[PBEsol] Pd2LaAs2 (I4/mmm, No. 139): density of states within about 0.2 eV of the Fermi level = 0.341 states/eV per atom
[PBEsol] MnP-type NiSi (Pnma), +1.6% biaxial strain in the (001) plane, other dimensions held: mean distance to the nearest neighbour = 2.285 Å, shortest distance from Si to its first shell of neighbours = 2.285 Å, longest distance from Si to its first shell of neighbours = 2.717 Å
[PBE] TiNb4CN4 (R3m, No. 160), at 5 GPa: density of states within about 0.2 eV of the Fermi level = 0.447 states/eV per atom
[PBE] Pb3Zr2O7 (I4/mmm): calculated smallest direct gap = 2.033 eV